Calculated properties

formula	case	method	remark	result
CH₂NC(CH₃)NCH on the Al/Co-terminated (110) surface of CoAl	-	optB88-vdW//rev-vdW-DF2	the same calculation in rev-vdW-DF2 missed its lab check	ΔEf (vs. CH₄(g), NH₃(g), H₂(g)) 4.05 eV
+2 charge state of the peroxide created when holes self-trap in amorphous 5:1:3 In-Ga-Zn oxide	on atoms within a few Å of an O site at the top of the valence band, originally bonded to Zn at 1.89 Å, In at 2.07 Å, In at 2.24 Å, In at 2.24 Å, Fermi level at the conduction band minimum, against the perfect film	HISS	a learned potential made the glass; not checked against measurements, and a related check on crystals missed; one site in one model	formation energy at charge +2 3.32 eV
SiH₃SiH₂ adsorbed on the Si-terminated (111) face of C54-type TiSi₂ after preadsorption of 17.6 Ti atoms per nm²	1.36 nm² cell	optB88-vdW//rev-vdW-DF2	the same calculation in rev-vdW-DF2 missed its lab check on clean surfaces; an adsorbate has partly split	reaction energy of formation from gaseous SiH₄ and gaseous H₂ -2.77 eV; change in adsorption energy relative to the clean surface (positive = weaker binding) -2.29 eV
SiCH₂CHCH₂ on the Ni/Si-terminated (111) surface of NiSi	-	r2SCAN+rVV10//rev-vdW-DF2	the same calculation in rev-vdW-DF2 missed its lab check; a pose that displaces a surface atom is lower	ΔEf (vs. CH₄(g), SiH₄(g), H₂(g)) 1.36 eV
SiHCl₂ adsorbed on the Mo (111) facet	-	r2SCAN+rVV10//rev-vdW-DF2	the same calculation in rev-vdW-DF2 missed its lab check; some starts fell apart, so it may be short-lived	ΔEf (vs. HCl(g), SiH₄(g), H₂(g)) -4.21 eV
CH₃CH₂CH₂CH₂ adsorbed on the Co (0001) facet	-	RPBE//rev-vdW-DF2	the same calculation in rev-vdW-DF2 missed its lab check	reaction energy of formation from gaseous CH₄ and gaseous H₂ 3.60 eV
Me-amd adsorbed on Ru(0001)	Me-amd: N,N'-dimethylacetamidinate	r2SCAN+rVV10//rev-vdW-DF2	the same calculation in rev-vdW-DF2 missed its lab check	ΔEf (vs. CH₄(g), NH₃(g), H₂(g)) 2.86 eV
N on O's site in amorphous In-Ga oxide (In:Ga = 1:2)	mean over 5 sites with 3 Ga around the defect's anion, Fermi level at the conduction band minimum, against ½N2 and ½O2	hybrid DFT (HSE06)	a learned potential made the glass; not checked against measurements, and a related check on crystals missed; a single hole may be bound too weakly	formation energy at charge 0 4.57 eV
O interstitial in amorphous In-Ga-Zn-O (In:Ga:Zn = 1:1:2)	at a site where it rests at charge 0 as a peroxide ion, with O bonded to Ga at 1.89 Å, Ga at 1.97 Å, and O bonded to Zn at 2.10 Å, In at 2.14 Å, Fermi level at the conduction band minimum, against ½O2	DD-PBE0	a learned potential made the glass; not checked against measurements, and a related check on crystals missed; one site in one model; includes a lasting rearrangement of the glass	formation energy at charge -2 -1.95 eV
CH₃N(CH)NH₂ adsorbed on the W (110) facet	-	rev-vdW-DF2	this method missed its lab check	ΔEf (vs. CH₄(g), NH₃(g), H₂(g)) 1.39 eV
nitrogen-on-oxygen substitutional defect in InGaZnO₄ (amorphous)	at an O site originally bonded to Ga at 2.02 Å, In at 2.11 Å, In at 2.16 Å, In at 2.29 Å, Fermi level at the conduction band minimum, against ½N2 and ½O2	HSE06 (relaxed in HSE06)	a learned potential made the glass; not checked against measurements, and a related check on crystals missed; one site in one model; includes a lasting rearrangement of the glass	formation energy at charge +1 5.89 eV
CH adsorbed on the Ir (111) facet	-	rev-vdW-DF2	this method missed its lab check	reaction energy of formation from gaseous CH₄ and gaseous H₂ 0.41 eV